First-principles data

## Al-terminated θ-CuAl<sub>2</sub>(001) with one Cu atom 3.5 Å below the surface replaced by Ir
rev-vdW-DF2 results
remark: this method missed its lab check on pure metals
substitution energy of Ir for Cu relative to bulk Ir and bulk Cu: -1.71 eV

## polar dissociation of gaseous CF<sub>3</sub>CH<sub>2</sub>OCF<sub>2</sub>CHF<sub>2</sub> under electron impact (negative ion: CHF<sub>2</sub>CF<sub>2</sub>O⁻, positive ion: rearranged CF<sub>3</sub>CH<sub>2</sub>⁺), parent molecule: 1,1,2,2-tetrafluoroethyl 2,2,2-trifluoroethyl ether
B2GP-PLYP-D3(BJ)//ωB97X-D3(BJ) results
remark: not checked against measurements
thermodynamic energy threshold E<sub>thr</sub> at 0 K: 8.53 eV

## gaseous NbBr2, name: niobium dibromide
B2GP-PLYP-D3(BJ)//ωB97X-D3(BJ) results
remark: not checked against measurements; a ground state's spin is unsure
adiabatic electron affinity E<sub>ea</sub>: 1.57 eV
vertical electron detachment energy of the anion: 1.79 eV

## Ti-doped t-ZrO<sub>2</sub> (P42/nmc, 3.12% Ti on cation sites), zero external stress, random alloy modelled by one Zr<sub>31</sub>TiO<sub>64</sub> SQS
DFT-LDA results
remark: the same calculation in r2SCAN+rVV10 missed its lab check
orientationally averaged static dielectric constant, clamped cell: 40.2
smallest principal static relative permittivity, strain-clamped: 21.3
median principal value of the static relative permittivity tensor, constant strain: 49.4
largest principal static dielectric constant at fixed strain: 50.0

## free-standing HfO<sub>2</sub> slab (parent phase: polar orthorhombic Pca21, orientation: (101), cation layers: 8), polar axis [001], HF-covered surfaces (3 HF/36 Å² each)
r2SCAN+rVV10 results
remark: not checked against measurements; it may have no barrier to the lower form; only metastable
avg. bond length (cation layer no. 7 from the +P surface): 2.119 Å
avg. bond length (cation layer no. 8 from the +P surface): 2.097 Å

## bare W(110), reaction OctPO3H2 → C8H18O3P* + H* (by O-H scission; OctPO3H2 = octylphosphonic acid), 1.48 nm² cell, gas at 10 Pa
transition-state theory on optB88-vdW//r2SCAN+rVV10 results
remark: r2SCAN+rVV10 missed its lab check on sticking probabilities; crowded by its periodic images
common logarithm of the net per-site reaction rate in s⁻¹ at 150 °C, competition from other reactions ignored: 4.3
common logarithm of the net per-site reaction rate in s⁻¹ at 250 °C, competition from other reactions ignored: 4.2
common logarithm of the net per-site reaction rate in s⁻¹ at 350 °C, competition from other reactions ignored: 4.2
common logarithm of the net per-site reaction rate in s⁻¹ at 450 °C, competition from other reactions ignored: 4.1

## a shorted capacitor of wurtzite GaN (0001) between Zr(0001) electrodes, 8 cation planes thick, hcp Zr strained to fit the film, single domain
RPBE on r2SCAN+rVV10 geometries results
remark: the same calculation in r2SCAN+rVV10 missed its lab check; an electrode reconstructed; an interface reacted; includes any change in the interface's bonding
change in the interfacial barrier E<sub>C</sub> − E<sub>F</sub> on ferroelectric switching (P away from minus toward the electrode): -1.20 eV

## O vacancy near the a-Al<sub>2</sub>O<sub>3</sub>/c-In<sub>2</sub>O<sub>3</sub>(001) (bixbyite) interface, 0.0 Å into the amorphous Al2O3 from interface 2, total charge 0, reaction: the O vacancy + H2 → 2 H on its cations
r2SCAN+rVV10 results
remark: one path at one site in one model; not checked against measurements
forward activation energy: 0.30 eV
back-reaction barrier, E<sub>b</sub>,rev: 0.67 eV
reaction energy ΔE<sub>r</sub> (E<sub>FS</sub> − E<sub>IS</sub>): -0.37 eV

## gas-phase reaction InBr3(C2H4) → InBr3 + C2H4
a collision-limit estimate on ωB97M-V//PBE0-D3(BJ) results
remark: not checked against measurements
upper bound on log10(k∞/s⁻¹) at 200 °C: 11.4
upper bound on log10(k∞/s⁻¹) at 300 °C: 12.3
upper bound on log10(k∞/s⁻¹) at 400 °C: 13.0

## Pt(MeCp)(CH3)2 adsorbed on Si-terminated PtSi(011) (axes b < a < c)
rev-vdW-DF2 results
closest Pt(ads)–Si(surf) contact: 2.56 Å
nearest-neighbor distance from adsorbate Pt to surface Pt: 2.87 Å
closest C(ads)–Si(surf) contact: 1.93 Å
maximum Pt–C bond distance in the adsorbate: 2.17 Å
maximum C-C bond length within the adsorbate: 1.56 Å

## amorphous InZnO_x (In/Zn = 5/1), In atom (bonded to 5 O and 1 H; to 6 O without the defect; 2.01 Å from the defect) at an O vacancy holding two H (charge 0; as two H on metals; the missing O was bonded to 3 In; nearest metals In at 2.0 Å, In at 2.1 Å, In at 2.3 Å, In at 2.8 Å and In at 3.3 Å)
r2SCAN meta-GGA results
remark: such values missed their lab check, which had only other elements; a learned potential made the glass
QCC C_Q for In-115: -145 MHz
η<sub>Q</sub>: 0.89

## gaseous Lu(OH)3
PBE0-D3(BJ) results
dipole moment μ: 0.01 D
E(HOMO): -7.91 eV
calculated H-L gap: 6.40 eV
vibrational zero-point energy: 95.9 kJ/mol
standard molar entropy at 298 K: 355 J/(mol K)
harmonic vibrational frequency of the most intense IR band: 232 cm⁻¹

## low-density a-InGaZnO<sub>4</sub> (ρ = 4.75 g/cm³), Zn atom (bonded to 5 O; 3.70 Å from the defect) at an O vacancy (charge +2; the missing O was bonded to 1 In and 2 Ga; nearest metals In at 2.0 Å, Ga at 2.7 Å, Ga at 3.0 Å, Ga at 3.2 Å and Ga at 3.7 Å)
HSE06 on r2SCAN geometries results
remark: such values missed their lab check; a learned potential made the glass; includes a lasting rearrangement of the glass
⁶⁷Zn C_Q: 36.7 MHz

## quartz (SiO<sub>2</sub>) in P3<sub>2</sub>21, No. 154, B replacing Si, growth conditions chosen to minimise the dopant's formation energy, chemical potentials of -4.7 eV (B) and -6.86 eV (Si) referenced to the elements
r2SCAN with HSE06 band edges results
remark: not converged with the cell's size; not checked against measurements
ΔE<sub>f</sub>(q = +2) with the Fermi energy at the VBM: 1.93 eV

## CH<sub>3</sub>CHCH_ads → CH<sub>3</sub>CCH_ads + H_ads on silicon-terminated CoSi<sub>2</sub>(111)
harmonic transition-state theory on rev-vdW-DF2 results
remark: this method missed its lab check on barriers
log10 k<sub>fwd</sub> (s⁻¹) at 200 °C: 4.1
log10 k<sub>fwd</sub> (s⁻¹) at 300 °C: 5.7
log10 k<sub>fwd</sub> (s⁻¹) at 400 °C: 6.8
log₁₀(k_−1/s⁻¹), reverse step, per site with θ = 1 for each reacting adsorbate, T = 300 °C: 4.3

## gas-phase dissociation MeSO3H → CH3SO3 + H, parent molecule: methanesulfonic acid
r2SCAN-D4//ωB97X-D3(BJ) results
remark: not checked against measurements
energy required to break the bond at T = 0 K: 4.18 eV

## gaseous Ru(SiH3)(CO), name: carbonyl(silyl)ruthenium
ωB97M-V//ωB97X-D3(BJ) results
remark: not checked against measurements; a ground state's spin is unsure
adiabatic electron affinity E<sub>ea</sub>: 1.19 eV

## a free-standing (111) film of 3 cation layers cut from monoclinic (P21/c) Hf0.5Zr0.5O2, Hf and Zr in alternate planes, with 4 × (O replaced by 2 F) on each face per 49 Å² cell
r2SCAN+rVV10 results
remark: not checked against measurements
mean bond length of F bound to 3 cations (inside the film): 2.26 Å
mean Bader charge of F bound to 3 cations (inside the film): -0.80 e

## gaseous AsH2I, name: iodoarsine
PBE0-D3(BJ)//ωB97X-D3(BJ) results
remark: not checked against measurements; the ion may have a lower form
adiabatic IE: 9.21 eV

## Ru(cyclo[C(CH2CH2)CHCHCHCH]) adsorbed on Ru(10-11)
optB88-vdW//rev-vdW-DF2 results
remark: the same calculation in rev-vdW-DF2 missed its lab check
formation energy relative to Ru(s), CH<sub>4</sub>(g) and H<sub>2</sub>(g): 5.64 eV

## the aqueous cleavage of the Si-O bond of Si(OH)3-OH by H2F3⁻, 3 further explicit waters, etchant at 1 mol/L, associative path
DLPNO-CCSD(T)/CBS//B3LYP-D4 plus ωB97M-V/SMD solvation results
remark: this method missed its lab check; the change with temperature is unreliable
log10(k<sub>Eyring</sub>/s⁻¹) per bond at 80 °C with 1 mol/L etchant: 4.4

## 1L-GeS in the SnS-type phase, at +2% strain along the zigzag axis with the other axis held, uniform polarization reversal at fixed lattice
r2SCAN meta-GGA results
remark: not checked against measurements
barrier to polarisation reversal: 646.53 meV per 4-atom cell

## Mn at the coincidence interface of Ru(0001) with Ti-terminated TiN(111), substituting on the most compressed Ru site, one solute atom per 1.01 nm², matched at 16:13 surface cells, rotated by 13.9°, TiN strained by 0.3% and 0.3%
r2SCAN meta-GGA results
remark: not checked against measurements; an idealized interface, with no sites tried inside the TiN
dopant or impurity segregation energy, bulk Ru substitutional site as zero (negative if trapped): -0.12 eV

## the reaction CHNH* → CNH* + H* on Ru/Si-terminated CsCl-type RuSi(110)
rev-vdW-DF2 results
remark: this method missed its lab check
forward barrier E<sub>a</sub>,fwd, referenced to the adsorbed reactant: 0.84 eV

## reaction TiCl<sub>2</sub>* + H* → TiCl* + HCl* on Al-terminated γ-TiAl(110)
optB88-vdW//rev-vdW-DF2 results
remark: this method puts whole depositions too far uphill
reaction energy with each species adsorbed separately: 2.47 eV

## amorphous In-Ga oxide (In:Ga = 2:1), In atom (with a share of the trapped electrons; neighbours O at 2.11, 2.17, 2.33, 2.37 and 2.44 Å; nearest metal Ga at 2.60 Å; 2.51 Å from the defect) at interstitial H (charge -1; as a hydroxyl; nearest metals In at 2.4 Å, In at 2.5 Å, In at 2.6 Å, Ga at 2.8 Å and In at 3.1 Å)
HSE06 on r2SCAN geometries results
remark: such values missed their lab check, which had only other elements; a learned potential made the glass; the structure isn't a minimum in HSE06; it may ionize in a larger cell; metals trap two of the electrons, and in HSE06 such forms are almost never as stable as charge +1
QCC C_Q for In-115: 293 MHz
η<sub>Q</sub>: 0.43

## gaseous CFClBr, name: bromochlorofluoromethyl radical
ωB97M-V//ωB97X-D3(BJ) results
C 2p contribution to the hole orbital after ionisation without geometry relaxation: 42 %
Br 4p contribution to the hole orbital after ionisation without geometry relaxation: 19 %
Cl 3p contribution to the hole orbital after ionisation without geometry relaxation: 16 %
F 2p contribution to the hole orbital after ionisation without geometry relaxation: 9 %
C 2s contribution to the hole orbital after ionisation without geometry relaxation: 9 %
fraction of the vertically ionized orbital outside the occupied free-atom shells: 5 %

## Pca2₁ HfO<sub>2</sub> with 3.12% Ca on cation sites, compensated by vacancies on 1.56% of O sites, ε = +2% (biaxial), (111) film, Hf<sub>31</sub>CaO<sub>63</sub> SQS supercell, uniform P reversal, spacer and polar layers trading places
r2SCAN meta-GGA results
remark: not checked against measurements; another path to the same state is lower
energy barrier to polarisation reversal, ΔE<sub>b</sub>: 45.3 meV per formula unit

## gas-phase reaction AsH3 + H2O → AsH2(OH) + H2
transition-state theory on CCSD(T)//PBE0-D3(BJ) results
remark: not checked against measurements; the barrier from the reactants' complex may be much higher
log10 of the pseudo-first-order rate constant in s⁻¹ at 100 Pa of co-reactant and 200 °C: -25.6
log10 of the pseudo-first-order rate constant in s⁻¹ at 100 Pa of co-reactant and 300 °C: -20.5
log10 of the pseudo-first-order rate constant in s⁻¹ at 100 Pa of co-reactant and 400 °C: -16.9

## single-atom Ti adsorbate on the Se face of unsupported Janus 2H WSSe monolayer
rev-vdW-DF2 results
remark: the same atoms are lower as another defect; not checked against measurements
ΔH<sub>f</sub> for q = 0 with hcp Ti as the reservoir: 3.71 eV

## In<sub>2</sub>O<sub>3</sub> with an amorphous structure, O atom (bonded to 4 In; 3.53 Å from the defect) at interstitial H (charge -1; as H on metal; nearest metals In at 1.8 Å, In at 2.2 Å, In at 2.8 Å, In at 3.4 Å and In at 3.5 Å)
LAK on r2SCAN geometries results
remark: such values missed their lab check; a learned potential made the glass; usually not the lowest form at this charge
nuclear quadrupole coupling constant C_Q of ¹⁷O: 2.53 MHz

## the reaction SiHOH* → SiOH* + H* on Si-terminated tetragonal WSi2(112)
harmonic transition-state theory on rev-vdW-DF2 results
remark: this method missed its lab check on barriers; the barrier may be too low, as DFT didn't follow the whole path
log10 k<sub>fwd</sub> (s⁻¹) at 200 °C: 6.6
log10 k<sub>fwd</sub> (s⁻¹) at 300 °C: 7.8
log10 k<sub>fwd</sub> (s⁻¹) at 400 °C: 8.6
log₁₀(k_−1/s⁻¹), reverse step, per site with θ = 1 for each reacting adsorbate, T = 300 °C: 6.2